{"formula": "Ta2MoSi2C5", "sg": "P3m1", "case": "Al-for-Si substitution (Al_{Si}) (site 1 of 2), 1 in 8", "xc": "PBEsol", "N(E) within ~0.4 eV of EF [states/eV per atom]": 0.407}
{"formula": "Zr5C3N2", "sg": "C2/m", "case": "Ti-for-Zr substitution (Ti_{Zr}) (site 3 of 3), 1 in 15", "xc": "mBEEF", "remark": "doubtful: it includes the strain energy of another functional's geometry", "ΔE_sub [eV]": 0.59}
{"formula": "TaNbWMo", "sg": "P4mm", "case": "(110) face, 9.0 Å film", "xc": "vdW-DF-C09", "remark": "doubtful: it includes the strain energy of another functional's geometry", "surface formation energy [J m⁻²]": 3.26}
{"formula": "B1 thorium monocarbide", "case": "P-for-C substitution (P_{C}), 1 in 16", "xc": "r²SCAN", "N(E) within ~0.4 eV of EF [states/eV per atom]": 0.397}